With DFT-r2SCAN, we obtain for Ag3AsSe4 [P-43m] a density of states within about 0.2 eV of the Fermi level of 0.386 states/eV per atom.
Calculations on Co3TlAl2 [P4/mmm] (on the lattice of Co3GeAl2) with DFT-PBEsol yield a density of states within about 0.2 eV of the Fermi level of 0.610 states/eV per atom.
Calculations on Sc2PBi [P6_3/mmc] (+1% (11-20) biaxial strain) with DFT-HSE06 yield a density of states within about 0.2 eV of the Fermi level of 0.289 states/eV per atom, an energy relative to the unstrained cell of 1.938 meV/atom and a mean in-plane stress, positive in tension of 1.308 GPa.
Calculations on CuPdCa2N2 [Pmmm] with WC yield a density of states within about 0.2 eV of the Fermi level of 0.338 states/eV per atom.
Calculations on Tl5CuY [P4/mmm] with WC yield a density of states within about 0.2 eV of the Fermi level of 0.534 states/eV per atom.
Calculations on Cu2ScBaGe2 [P-3m1] (same cell size and shape as BaYCu2Ge2) with HSE12+SOC yield a density of states within about 0.2 eV of the Fermi level of 0.319 states/eV per atom.
With r2SCAN+SOC, we obtain for Zn4BaSi3 [P4/mmm] a density of states within about 0.2 eV of the Fermi level of 0.209 states/eV per atom.
Calculations on Ag3Sc2 [I4/mmm] (at 7.5 gigapascals) with DFT-HSE06 yield a density of states within about 0.2 eV of the Fermi level of 0.458 states/eV per atom.
With DFT-HSE06, we obtain for InZnPtBa [R3m] (uniaxial [0001] strain of +1.5%) a density of states within about 0.2 eV of the Fermi level of 0.432 states/eV per atom and a mean Fermi velocity of 5.398 10⁵ m/s.
Calculations on MoScC2 [P6_3/mmc] with HSE12+SOC yield a density of states within about 0.2 eV of the Fermi level of 0.491 states/eV per atom.
Calculations on InAgPdBa [R3m] with DFT-HSE06 yield a density of states within about 0.2 eV of the Fermi level of 0.431 states/eV per atom and a mean Fermi velocity of 7.043 10⁵ m/s.
With vdW-DF3-opt1, we obtain for In3B2NP4 [R3m] a density of states within about 0.2 eV of the Fermi level of 0.091 states/eV per atom.
Calculations on Pd2MgCu3 [P4/mmm] (on the lattice of Pd2AgCu3) with BEEF-vdW yield a density of states within about 0.2 eV of the Fermi level of 0.345 states/eV per atom.
Calculations on CuTa2CS2 [P3m1] with TPSS yield a density of states within about 0.2 eV of the Fermi level of 0.228 states/eV per atom.
With AM05, we obtain for Ir3Nb [Pm-3m] (+1.5% (001) biaxial strain) a density of states within about 0.2 eV of the Fermi level of 0.418 states/eV per atom, a mean Fermi velocity of 5.858 10⁵ m/s, an energy relative to the unstrained cell of 12.00 meV/atom and a mean in-plane stress, positive in tension of 8.677 GPa.
With vdW-DF-C09, we obtain for NbRuIrMo [Pmmm] (on the lattice of NbRuIrCo) a density of states within about 0.2 eV of the Fermi level of 0.911 states/eV per atom and a mean Fermi velocity of 5.986 10⁵ m/s.
With DFT-r2SCAN, we obtain for Pt2Zr3HfN2 [P3m1] a density of states within about 0.2 eV of the Fermi level of 0.707 states/eV per atom.
With DFT-r2SCAN, we obtain for PdCoY2C [P4/mmm] a density of states within about 0.2 eV of the Fermi level of 0.446 states/eV per atom, a Drude plasma energy (mean over directions) of 4.589 eV, a Drude plasma energy (in the basal plane) of 3.610 eV, a Drude plasma energy (along c) of 6.092 eV, a resistivity times mean free path, ρλ (mean over directions) of 13.41 10⁻¹⁶ Ω m² and a resistivity times mean free path, ρλ (in the basal plane) of 20.63 10⁻¹⁶ Ω m².
With BLYP, we obtain for Cu2CaGeSi [I4mm] a density of states within about 0.2 eV of the Fermi level of 0.327 states/eV per atom.
With TM, we obtain for EuGe2-type barium silicide (at 2 gigapascals) a density of states within about 0.2 eV of the Fermi level of 0.413 states/eV per atom.
Calculations on CuLa3N [P4/mmm] with WC (remark: doubtful) yield a density of states within about 0.2 eV of the Fermi level of 0.793 states/eV per atom.
Calculations on VWMoSi6 [Fmm2] with TM yield a density of states within about 0.2 eV of the Fermi level of 0.323 states/eV per atom.
With WC, we obtain for MoV2Ti [Fm-3m] a density of states within about 0.2 eV of the Fermi level of 1.743 states/eV per atom and a mean Fermi velocity of 3.618 10⁵ m/s.
Calculations on Pb3SiGe4 [R3m] with DFT-PBEsol yield a density of states within about 0.2 eV of the Fermi level of 0.326 states/eV per atom.
With DFT-PBEsol, we obtain for Ti3MoSi2Ge2 [Pmm2] a density of states within about 0.2 eV of the Fermi level of 0.544 states/eV per atom, a shear modulus (Hill average) of 72.91 GPa, a Young's modulus (Hill average) of 188.7 GPa, a Poisson's ratio (Hill average) of 0.294, a longitudinal speed of sound in a polycrystal of 6.409 km/s and a transverse speed of sound in a polycrystal of 3.463 km/s.
Calculations on ruthenium monoboride [P-6m2] ((11-20)-plane biaxial strain: +3.6%, cell clamped out of plane) with rev-vdW-DF2 yield a density of states within about 0.2 eV of the Fermi level of 0.308 states/eV per atom, a mean Fermi velocity of 6.017 10⁵ m/s, an energy relative to the unstrained cell of 59.47 meV/atom and a mean in-plane stress, positive in tension of 23.85 GPa.
Calculations on MoHfS3Te [P3m1] (+0.8% (0001) biaxial strain) with r2SCAN+rVV10 yield a density of states within about 0.2 eV of the Fermi level of 0.311 states/eV per atom, an energy relative to the unstrained cell of 1.838 meV/atom and a mean in-plane stress, positive in tension of 1.661 GPa.
With DFT-r2SCAN, we obtain for VPd2 [Immm] (-2.4% uniaxial strain along [001], other dimensions held) a density of states within about 0.2 eV of the Fermi level of 0.803 states/eV per atom, a mean Fermi velocity of 4.149 10⁵ m/s, an energy relative to the unstrained cell of 8.851 meV/atom and a uniaxial stress, positive in tension of -8.790 GPa.
Calculations on InBa3O [Pm-3m] with DFT-r2SCAN yield a density of states within about 0.2 eV of the Fermi level of 0.940 states/eV per atom, a shear modulus (Hill average) of 15.88 GPa, a Young's modulus (Hill average) of 41.40 GPa, an elastic constant C11 of 51.86 GPa, an elastic constant C12 of 26.75 GPa and an elastic constant C44 of 18.58 GPa.
With DFT-PBEsol, we obtain for AuNbTiTa [P4mm] a density of states within about 0.2 eV of the Fermi level of 0.910 states/eV per atom, a mean Fermi velocity of 3.540 10⁵ m/s, a shear modulus (Hill average) of 56.72 GPa, a Young's modulus (Hill average) of 153.7 GPa, an elastic constant C11 of 232.5 GPa and an elastic constant C12 of 163.9 GPa.
Calculations on GaCuY2 [P4/mmm] with v2-sregTM yield a density of states within about 0.2 eV of the Fermi level of 0.688 states/eV per atom and a mean Fermi velocity of 3.524 10⁵ m/s.
Calculations on AlGa2N2As [P3m1] with DFT-HSE06 yield a density of states within about 0.2 eV of the Fermi level of 0.091 states/eV per atom.